DFT results

| formula | case | method | Δz(GeBr, t = 20.48 fs) [Å] | Δz(GeBr, t = 39.89 fs) [Å] | Δz(GeBr, t = 61.03 fs) [Å] | Δz(GeBr, t = 89.19 fs) [Å] | Δz(GeBr, t = 120 fs) [Å] | Δz(GeBr, t = 158.44 fs) [Å] |
|---|---|---|---|---|---|---|---|---|
| initially clean asymmetric-dimer Ge(100)-p(2×2) with Br added to a coverage of 1.6 × 10¹⁴ atoms/cm² | recoil ejection of GeBr from the surface, T = 0 K, supercell area 1.28 nm², one trajectory following a 6.775 eV outward normal recoil of the whole GeBr species, with its Ge atom 2.18 Å deeper than the topmost atom and 3 Ge–Ge bonds to the surface | r²SCAN molecular dynamics | 0.580 | 1.08 | 1.53 | 2.05 | 2.53 | 3.01 |